First-principles data

Calculations on PtSn2S6 (P-3m1) with PET-OMat-S+D3(BJ) (machine-learned potential) yield a V/N of 20.7 Å3/atom.